At the DFT (PBE) level, CsCl-type AlNi (+1.5% equibiaxial strain in (111)) (remark: without LO-TO splitting) shows a highest Γ-point phonon frequency of 297 cm-1.
At the DFT (r2SCAN) level, Y3Sc2In3N8 (Cm) (+3% biaxial strain in the (010) plane, other dimensions held) shows an energy relative to the unstrained structure of 29.30 meV/atom and an average of the two in-plane principal stresses (tension taken as positive) of 11.49 GPa.